Computed values

formula	case	functional	remark	log10 D (cm²/s) at 100 °C, q = +1	log10 D (cm²/s) at 200 °C, q = +1	log10 D (cm²/s) at 300 °C, q = +1	log10 D (cm²/s) at 400 °C, q = +1
interstitial H in amorphous InGaZnO4	168-atom sample no. 5	r²SCAN + transition-state theory	a learned potential made the glass; the activation energy is too high, to judge by measurements	-17.4	-14.1	-12.0	-10.5